PBEsol predicts that amorphous Co65Ta35 (melt-quenched, begun with parallel moments) (remark: from only two cells; a learned potential made the glass) has a min. Ta–Ta NN distance of 2.78 angstrom, a closest Ta···Co contact of 2.27 angstrom and a min. Co–Co NN distance of 2.18 angstrom.

PBEsol gives Ta randomly substituted for Zr in zirconium(III) nitride [Fm-3m] (24% of Zr sites, equivalent to 12.0 per 100 total lattice sites) a smallest nearest-neighbour separation between tantalum atoms of 3.05 angstrom, a d$_{min}$(Ta–Zr) of 3.08 angstrom, a d$_{min}$(Ta–N) of 2.15 angstrom, a smallest nearest-neighbour separation between zirconium atoms of 3.13 angstrom, a d$_{min}$(Zr–N) of 2.22 angstrom and a smallest nearest-neighbour separation between nitrogen atoms of 2.97 angstrom.

PBEsol gives Ta randomly substituted for W in wolfram [Im-3m] (c = 25.0/100 per lattice site) a smallest nearest-neighbour separation between tantalum atoms of 2.73 angstrom, a d$_{min}$(Ta–W) of 2.70 angstrom and a smallest nearest-neighbour separation between tungsten atoms of 2.68 angstrom.